First-principles data

formula, space group, case, functional, remark, result, experiment
ordered Mg0.25Cd0.75S0.25Te0.75(11-20) surface, P3m1, film thickness 4.5 Å, PBEsol, -, E_vac − E_CBM 3.2 eV, -
NiCu2Sn4, C2/m, -, MACE-MPA-0 (machine-learned potential), -, ΔH_f -0.1 eV per atom, -
Y8FeSb3TeSe3, C2/m, -, PBEsol, -, atomic volume 26 Å^3/atom, -
ordered GeSb2S0.5Te3.5, Pm, -, rVV10, -, atomic volume 32 Å^3/atom, -
SiSSe, P21/c, "nanosheet, 3-layer stack", LAK, doubtful: the cell may not be fully relaxed, E_vac − E_CBM 3.0 eV, -
Pd3Cu7, P-1, "Zn replacing Pd (next to 12 Cu), 1 of 9 replaced", PBEsol, -, substitution energy -0.1 eV, -
AgCu2Al4, R-3m, "Zn replacing Al (next to 12 Al), 1 of 16 replaced", HSE06, -, substitution energy 0.1 eV, -
Y2AuZn, P4/mmm, -, N12, -, electronic density of states near the Fermi level (within about 0.4 eV) 0.749 states/eV per atom, -
BaPdZnSb2, Cmme, "P replacing Sb (4-fold site), 1 of 12 replaced", r2SCAN+rVV10, -, electronic density of states near the Fermi level (within about 0.4 eV) 0.279 states/eV per atom, -
BaPd2Al5, Immm, -, r²SCAN, -, electronic density of states near the Fermi level (within about 0.4 eV) 0.320 states/eV per atom, -
Co3NiPt4Se16, P1, -, HSE06, doubtful: it includes the strain energy of another functional's geometry, "energy of mixing ΔE_mix (reference states: CoPtSe4 and NiPtSe4, both in space group P1) -10.09 meV/atom", -
BaLaZn2Si2, P-3m1, -, r²SCAN, -, a-axis lattice constant 4.268 Å; c-axis lattice parameter 9.361 Å, -
ScHfIr2, P4/mmm, "(110) surface, 8.8 Å film", TM, -, theoretical energy band gap 0.0 eV, -
Mg2ZnO3, C2/c, -, GAM, -, ΔH_f -1.9 eV per atom, -
ordered Sn0.8Ge0.2Te, I4, -, HSE06, -, theoretical energy band gap 0.7 eV, -
Hf4Zr3N8, C2/m, "Sc replacing Zr (site 2 of 2), 1 of 6 replaced", r²SCAN, -, a-axis lattice constant 9.041 Å; cell parameter along the b axis 9.049 Å; c-axis lattice parameter 6.389 Å; mean dopant–neighbour distance over the 6 closest atoms 2.256 Å; per-atom volume change ΔV/V_0 -0.397 %, -
TiV5Mn4(110) surface, P4/mmm, film thickness 8.1 Å, HSEsol, -, electronic density of states near the Fermi level (within about 0.2 eV) 0.580 states/eV per atom, -
Heusler TiFe2Al, -, -, PBEsol, -, a-axis lattice constant 5.759 Å; crystal density 6.488 g/cm^3; mean nearest-neighbour (NN) spacing 2.494 Å; shortest interatomic contact 2.494 Å, a = 5.879 Å (L2_1)
MgTaIrZn, F-43m, -, HISS, -, theoretical smallest direct gap 1.397 eV, -
Hg2MnTcF12, C2/m, -, BEEF-vdW, -, electronic density of states near the Fermi level (within about 0.4 eV) 0.531 states/eV per atom; spin polarization P close to the Fermi level -1.70 %; largest single-site spin moment (m_max) 2.734 μ_B, -
TiCoAl(110) surface, Cmcm, film thickness 10.9 Å, HSE06, -, vacuum work function 3.5 eV, -
CaZnSn, F-43m, "neutral Sn vacancy, 24-atom cell, from the pure elements", LDA, doubtful: it includes the strain energy of another functional's geometry, defect formation enthalpy ΔH_f 2.8 eV, -
MgCr2Te4, Fd-3m, -, r²SCAN, -, a-axis lattice constant 11.63 Å, -
PtNi2Cu3Al6, P4mm, "neutral Ni-on-Cu antisite defect (next to 8 Al, 5 Cu and 1 Ni), 48-atom cell, μ_i = μ_i(pure element)", MACE-MPA-0 (machine-learned potential), -, defect formation enthalpy ΔH_f -1.1 eV, -
MgZnSiO4, Cm, -, WC, -, ΔH_f -2.3 eV per atom, -
CoCuAl2, Fm-3m, "(110) surface, 10.2 Å film", PBEsol, -, surface energy per unit area 1.6 J/m^2, -
Ti3InO, Cmcm, "neutral O vacancy, 30-atom cell, μ_i = μ_i(pure element)", optB88-vdW, doubtful: it includes the strain energy of another functional's geometry, defect formation enthalpy ΔH_f 6.5 eV, -
ScAgF4, P21/c, "(010) surface, 7.8 Å film", HSE06, -, VBM depth below vacuum 7.7 eV, -
Nb5SiAs2, C2/c, "neutral Nb-on-As antisite defect, 32-atom cell, μ_i = μ_i(pure element)", PBEsol, doubtful: it relaxed to a cell whose proportions differ from the given one's by over 8%, defect formation enthalpy ΔH_f 2.7 eV, -
MoRh5Ga4, P4/mmm, "(101) surface, 11.3 Å film", r²SCAN, -, mean nearest-neighbour (NN) spacing 2.524 Å; slab thickness d between the centres of the outermost atoms 11.09 Å; shortest interatomic contact 2.441 Å, -
MgLa3In12, P4/mmm, "Hf substituting for La (site 1 of 2), 1 in 6", r²SCAN, doubtful, substitution energy 2.1 eV, -
In4Al3P3As4, Cm, "Ge replacing Al (site 2 of 3), 1 of 9 replaced", PBEsol, -, substitution energy 1.5 eV, -